Simulation summary

Compound  Space group  Method  Result
KYMgCl6  P-31c  r2SCAN+rVV10  nearest-neighbour bond length d(Mg–Cl) 2.51 Å; nearest-neighbour bond length d(Y–Cl) 2.64 Å; nearest-neighbour bond length d(K–Cl) 3.08 Å
LiO$_{4}$PtRh  Imma  r2SCAN  nearest-neighbour bond length d(Li–O) 2.03 Å; nearest-neighbour bond length d(Pt–O) 2.03 Å; nearest-neighbour bond length d(Rh–O) 2.05 Å
AlGaMgO$_{4}$  P4$_{1}$22  r2SCAN  nearest-neighbour bond length d(Al–O) 1.79 Å; nearest-neighbour bond length d(Ga–O) 1.96 Å; nearest-neighbour bond length d(Mg–O) 2.04 Å
La$_{3}$ScY$_{12}$  P4/mmm  r2SCAN  nearest-neighbour bond length d(Y–Sc) 3.56 Å; Y–Y nearest-neighbor distance 3.56 Å; nearest-neighbour bond length d(La–Y) 3.60 Å
In$_{5}$NiPdSr  Imm2  r2SCAN  nearest-neighbour bond length d(Ni–In) 2.50 Å; nearest-neighbour bond length d(Pd–In) 2.61 Å; nearest-neighbour bond length d(Sr–Pd) 3.54 Å
CaCu$_{10}$Hf  Pmmm  r2SCAN  Cu–Cu nearest-neighbor distance 2.39 Å; nearest-neighbour bond length d(Hf–Cu) 2.77 Å; nearest-neighbour bond length d(Ca–Cu) 2.89 Å
BaAu2Al3  C2/m  r2SCAN  nearest-neighbour bond length d(Au–Al) 2.54 Å; nearest-neighbour bond length d(Ba–Au) 3.47 Å
BeGeRb$_{2}$Se$_{4}$  Fddd  r2SCAN+rVV10  nearest-neighbour bond length d(Be–Se) 2.27 Å; nearest-neighbour bond length d(Ge–Se) 2.34 Å; nearest-neighbour bond length d(Rb–Se) 3.58 Å
Ba$_{4}$CaO$_{15}$Zr$_{5}$  Cmmm  r2SCAN  nearest-neighbour bond length d(Zr–O) 2.07 Å; nearest-neighbour bond length d(Ca–O) 2.82 Å; nearest-neighbour bond length d(Ba–O) 2.92 Å
CuF$_{5}$Sr  C2/c  r2SCAN  nearest-neighbour bond length d(Cu–F) 1.84 Å; nearest-neighbour bond length d(Sr–F) 2.37 Å
CrGdO$_{4}$Sr  I4mm  r2SCAN+U  nearest-neighbour bond length d(Cr–O) 1.92 Å; nearest-neighbour bond length d(Gd–O) 2.26 Å; nearest-neighbour bond length d(Sr–O) 2.35 Å
KLiPu2O4  Cmcm  r2SCAN+U  nearest-neighbour bond length d(Li–O) 1.91 Å; nearest-neighbour bond length d(Pu–O) 2.31 Å; nearest-neighbour bond length d(K–O) 2.91 Å
C$_{12}$H$_{8}$N$_{2}$NaO$_{8}$P  P-1  r2SCAN+rVV10  nearest-neighbour bond length d(C–H) 1.08 Å; nearest-neighbour bond length d(O–N) 1.23 Å; nearest-neighbour bond length d(C–O) 1.35 Å; C–C nearest-neighbor distance 1.38 Å; nearest-neighbour bond length d(P–O) 1.48 Å; nearest-neighbour bond length d(Na–O) 2.22 Å
In$_{2}$Sr$_{5}$Zn  Pbam  r2SCAN  nearest-neighbour bond length d(Sr–Zn) 3.17 Å; nearest-neighbour bond length d(Sr–In) 3.51 Å
Cd$_{3}$OsSc$_{4}$  P4/mmm  r2SCAN  nearest-neighbour bond length d(Sc–Os) 2.78 Å; nearest-neighbour bond length d(Sc–Cd) 3.05 Å
MnFe2Pt9  P4/mmm  r2SCAN  nearest-neighbour bond length d(Fe–Pt) 2.72 Å; Pt–Pt nearest-neighbor distance 2.74 Å; nearest-neighbour bond length d(Mn–Pt) 2.75 Å